crystal & space group & theory & result \\
\hline
As3Mg2PSi2 & No. 5 & DFT (r2SCAN) & temperature coefficient of the valence band edge at 300 K (fixed lattice) 0.18 meV/K; zero-point renormalization of the valence band maximum at fixed lattice parameters 37 meV; VB edge energy shift ΔE_v at 300 K excluding lattice expansion 74 meV \\
Al2CaO4 & No. 11 & DFT (r2SCAN) & temperature derivative of the conduction band minimum energy at 300 K without thermal expansion -0.25 meV/K; conduction band edge shift due to zero-point motion in a fixed cell -297 meV; conduction band edge shift at 300 K (fixed lattice) -333 meV \\
Ga2S2Te & No. 109 & DFT (r2SCAN) & temperature coefficient of the valence band edge at 300 K (fixed lattice) 0.43 meV/K; zero-point renormalization of the valence band maximum at fixed lattice parameters 69 meV; VB edge energy shift ΔE_v at 300 K excluding lattice expansion 168 meV \\
chalcopyrite BCuSe2 & No. 122 & DFT (r2SCAN) & temperature derivative of the conduction band minimum energy at 300 K without thermal expansion -0.22 meV/K; conduction band edge shift due to zero-point motion in a fixed cell -67 meV; conduction band edge shift at 300 K (fixed lattice) -109 meV \\
rutile MgF2 & P42/mnm & DFT (r2SCAN) & temperature derivative of the conduction band minimum energy at 300 K without thermal expansion -0.45 meV/K; conduction band edge shift due to zero-point motion in a fixed cell -280 meV; conduction band edge shift at 300 K (fixed lattice) -348 meV \\
tetragonal O3SrTi & No. 140 & DFT (r2SCAN) & temperature derivative of the conduction band minimum energy at 300 K without thermal expansion 0.26 meV/K; conduction band edge shift due to zero-point motion in a fixed cell -126 meV; conduction band edge shift at 300 K (fixed lattice) -62 meV \\
orthorhombic CaO3Ti & - & DFT (r2SCAN) & temperature coefficient of the valence band edge at 300 K (fixed lattice) 0.21 meV/K; zero-point renormalization of the valence band maximum at fixed lattice parameters 243 meV; VB edge energy shift ΔE_v at 300 K excluding lattice expansion 264 meV \\
huntite-type Al3B4O12Y & - & DFT (r2SCAN) & temperature coefficient of the valence band edge at 300 K (fixed lattice) 0.14 meV/K; zero-point renormalization of the valence band maximum at fixed lattice parameters 684 meV; VB edge energy shift ΔE_v at 300 K excluding lattice expansion 716 meV \\